Formula & Symmetry & Method & D(E$_F$) [per eV per atom] \\
\hline
NbWNi14 & P4/mmm & r2SCAN meta-GGA & 0.94 \\
CrPd6Zn5 & Cmmm & r2SCAN meta-GGA & 0.25 \\
BiMgY$_2$ & P4/mmm & r2SCAN+rVV10 & 0.15 \\
FHgIn & P4/nmm & r2SCAN meta-GGA & 0.097 \\